α-quartz SiO2(0001) with 9.7 geminal silanols per nm², etch step (*O)SiF3 + NH3(g) → *OH + SiF3(NH2)(g) (NH3 breaking the last Si-O back bond; once the site has reacted with 1 HF), 1.44 nm² cell
functional: r2SCAN+rVV10
ZPE correction to E$_{a}$ (adsorbed state → TS): 0.00 eV
zero-point vibrational energy (ZPVE) contribution to the transition state energy relative to isolated reactants: 0.10 eV
ZPE correction to the reactant adsorption energy: 0.1 eV
zero-point contribution to ΔE$_{rxn}$ from separated reactants to separated products: 0.01 eV

clean Si(001)-(2×1) surface, reaction Si2H6(g) → SiH3* + SiH3* (dissociative adsorption; the two halves go to the two atoms of one dimer) at whichever two nearby dimer atoms give the lowest path (bare Si and bare Si), 2.36 nm² slab cell
functional: r2SCAN+rVV10
zero-point vibrational energy (ZPVE) correction to the barrier height, measured from the adsorbed state: -0.05 eV
zero-point vibrational energy (ZPVE) correction to the TS energy, relative to the separated reactants: -0.03 eV
zero-point energy correction to the adsorption energy before reaction: 0.02 eV
ZPE(product) − ZPE(separated reactants): 0.04 eV